DFT results

PSG with a 1:8 P:Si atomic ratio (modeled as Si32P4O74), reaction Si-O + H2O → Si-OH + H-O of one molecule with one Si-O bond, single site chosen for a low-energy product: bond length 1.65 Å, Si under attack bound to 4 O, departing O bound to 1 P and 1 Si with a bond angle of 130° by transition-state theory on r2SCAN+rVV10 (remark: not checked against measurements; the glass is a bond-switching model; rough, as the saddle's unstable mode wasn't resolved; no tunnelling or back reaction) -> decadic logarithm of the kinetic prefactor in s⁻¹ with the zero-point vibrational term at 25 °C 13.4, intrinsic rate constant at 400 °C with the molecule in place at the bond (log10 of the value in s⁻¹) 4.5, log10 of the rate in s⁻¹, normalized per bond, at the equilibrium gas loading for 1 bar and 400 °C -0.1, decadic logarithm of the kinetic prefactor in s⁻¹ with the zero-point vibrational term at 400 °C 12.3, intrinsic rate constant at 900 °C with the molecule in place at the bond (log10 of the value in s⁻¹) 7.5, log10 of the rate in s⁻¹, normalized per bond, at the equilibrium gas loading for 1 bar and 900 °C 1.9
amorphous organosilicate dielectric (SiCOH) averaging 0.67 methyl groups per silicon atom (simulated as Si27C18O45H54), reaction Si-CH3 + H2O → Si-OH + CH4 of one molecule with one Si-CH3 bond, scission of one 1.83 Å bond chosen for its low-lying transition state, with 3 O and 1 C around the attacked silicon and 3 H and 1 Si around the leaving carbon, whose other bonds lie 110°, 111° and 113° from it by transition-state theory on r2SCAN+rVV10 (remark: not checked against measurements; the glass is a bond-switching model; no tunnelling or back reaction) -> decadic logarithm of the kinetic prefactor in s⁻¹ with the zero-point vibrational term at 900 °C 12.1
non-crystalline ZrO2, reaction Zr-O + H2O → Zr-OH + H-O of one molecule with one Zr-O bond, scission of a representative 2.02 Å bond, with 7 O around the attacked zirconium and 3 Zr around the leaving oxygen, whose other bonds lie 107° and 145° from it by transition-state theory on r2SCAN+rVV10 (remark: not checked against measurements; a learned potential made the glass; other bonds change too; includes the molecule's move from another atom, where it may react more easily; rough, as the saddle's unstable mode wasn't resolved; the attacked bond doesn't fully break; no tunnelling or back reaction) -> decadic logarithm of the kinetic prefactor in s⁻¹ with the zero-point vibrational term at 25 °C 12.4, decadic logarithm of the kinetic prefactor in s⁻¹ with the zero-point vibrational term at 400 °C 13.1, decadic logarithm of the kinetic prefactor in s⁻¹ with the zero-point vibrational term at 900 °C 13.5
organosilicate glass (SiCOH) with one methyl group to each Si (modelled as Si22C22O33H66), reaction Si-CH3 + HCl → Si-Cl + CH4 of one molecule with one Si-CH3 bond, at one 1.85 Å bond picked for a low product, with the attacked Si bonded to 2 O and 2 C, and the leaving C to 3 H and 1 Si at angles of 110°, 111° and 112° to the bond by transition-state theory on r2SCAN+rVV10 (remark: not checked against measurements; the glass is a bond-switching model; no tunnelling or back reaction) -> decadic logarithm of the kinetic prefactor in s⁻¹ with the zero-point vibrational term at 900 °C 12.3